Compound	Space group	Case	Theory	Remark	Result
layer of adsorbed C atoms on Mo/Si-terminated tetragonal MoSi2(110)	-	1.25 nm² surface supercell	rev-vdW-DF2	the surface itself rearranges; may be far too high, as forms that rebuild the surface were set aside	work function at a coverage of 8.8 per nm² 5.12 eV; layer-averaged Bader charge of the adsorbates at a surface density of 8.8 nm⁻² -2.03 e
Ru(0001), with a quarter layer of O in hcp hollows (2×2), after adsorbing 4.0 F per nm²	-	1.01 nm² cell	rev-vdW-DF2//r2SCAN+rVV10	r2SCAN+rVV10 missed its lab check on level shifts	Φ 6.82 eV; ΔΦ relative to the unmodified surface 1.37 eV
MnP-type RhSi(011) (axes b < a < c), Si-terminated, with an atomic C adlayer	-	1.58 nm² surface supercell	rev-vdW-DF2	the surface itself rearranges	work function at a coverage of 10.1 per nm² 4.92 eV; layer-averaged Bader charge of the adsorbates at a surface density of 10.1 nm⁻² -1.63 e
Mo(110) (clean surface)	-	inhibitor layer of benzotriazole (bound by benzotriazole → C6H5N3*), supercell area 1.54 nm², surface density 0.7 molecules per nm²	r2SCAN+rVV10	sensitive to the site	Φ 4.26 eV
W	Im-3m	free-standing 0.67 nm thick (110) film, 3 atomic layers	RPBE on rescaled r2SCAN geometries	this method missed its lab check on elements' work functions	work function Φ 4.72 eV
Al(100) + 9.4 Cl/nm² (adsorbed on the bare surface)	-	surface unit cell of 1.27 nm²	r2SCAN+rVV10	a rebuilt layer, which a real surface needn't reach; this method missed its lab check on level shifts	Φ 5.57 eV; ΔΦ relative to the unmodified surface 1.15 eV
TiSi2	Fddd, No. 70	self-supporting film (orientation (001), thickness 0.43 nm), cell axes a, b, c in order of increasing length, number of atomic layers: 2	r²SCAN	this method missed its lab check on elements' work functions	work function Φ 3.90 eV
an adlayer of CH3 on Ir(111)	-	1.03 nm² cell	rev-vdW-DF2	at best metastable in rev-vdW-DF2; a forced packing, past saturation	work function at a coverage of 13.6 per nm² 4.06 eV; layer-averaged Bader charge of the adsorbates at a surface density of 13.6 nm⁻² -0.14 e
one Re atom on free-standing graphene with a divacancy whose 4 rim atoms are replaced by N	-	where it lands, in a periodic sheet of 70 atoms	r2SCAN+rVV10	-	work function Φ from the vacuum level on the atom's side 4.08 eV
MoP	P-6m2, No. 187	self-supporting film (orientation (11-20), thickness 0.65 nm), thickness of 4 atomic planes	PBEsol on rescaled r2SCAN geometries	this method missed its lab check on elements' work functions	work function Φ 4.61 eV
NbAs	I41md	free-standing 0.45 nm thick (112) film, 4 atomic layers, unlike faces with the top one Nb-terminated	r²SCAN	this method missed its lab check on elements' work functions; counted from a Fermi level inside its gap	average work function of the top and bottom surfaces 4.60 eV
adsorption layer of CHC on the molybdenum/nitrogen-terminated (001) facet of beta-phase Mo2N	-	1.08 nm² surface supercell	rev-vdW-DF2	the surface itself rearranges; the program warned about an electronic state	work function at a coverage of 11.1 per nm² 4.19 eV; layer-averaged Bader charge of the adsorbates at a surface density of 11.1 nm⁻² -0.85 e; work function at a coverage of 12.0 per nm² 4.32 eV; layer-averaged Bader charge of the adsorbates at a surface density of 12.0 nm⁻² -0.82 e
W on V(100) in pseudomorphic registry	-	overlayer coverage Θ = 1 monolayer	r2SCAN+rVV10	the slab's magnetism may be an artefact	Φ 4.38 eV; minimum first-layer–substrate V distance 2.47 angstrom; first-layer Bader charge per atom -0.58 e; absolute Hirshfeld spin moment per atom of the top layer 0.27 Bohr magnetons; d-band center of the top layer relative to the Fermi level 0.15 eV
Ru2Si	Pnma, No. 62	self-supporting film (orientation (001), thickness 0.62 nm), 10-atomic-layer slab, Si-terminated on both sides, unrelaxed spacing of 0.24 Å to the subsurface Ru layer	RPBE on rescaled r2SCAN geometries	this method missed its lab check on elements' work functions	work function Φ 4.36 eV
Rh on Pd(100) in pseudomorphic registry	-	overlayer coverage Θ = 1 monolayer	r2SCAN+rVV10	the slab's magnetism may be an artefact	Φ 5.08 eV; minimum first-layer–substrate Pd distance 2.69 angstrom; first-layer Bader charge per atom 0.03 e; absolute Hirshfeld spin moment per atom of the top layer 1.37 Bohr magnetons; d-band center of the top layer relative to the Fermi level -1.67 eV
F/Ni(111) adlayer system with atomic F	-	0.85 nm² surface supercell	rev-vdW-DF2	-	work function at a coverage of 16.5 per nm² 7.77 eV; layer-averaged Bader charge of the adsorbates at a surface density of 16.5 nm⁻² -0.57 e; work function at a coverage of 18.9 per nm² 7.96 eV; layer-averaged Bader charge of the adsorbates at a surface density of 18.9 nm⁻² -0.56 e